First-principles data

## Sr2In2O2S3 (C2/m, No. 12)
MACE-MPA-0 (machine-learned potential) results
bulk modulus: 51 GPa

## Hg2RhAl3 (R-3m, No. 166), pressure: 10 GPa
PET-OMat-S (machine-learned potential) results
bulk modulus: 137 GPa

## MgTlAlTe4 (I-4, No. 82), fixed MgInAlTe4 cell
DFT-r2SCAN results
bulk modulus: 27 GPa

## Cd3AsCl3 (Pm, No. 6)
DFT-r2SCAN results
bulk modulus: 14 GPa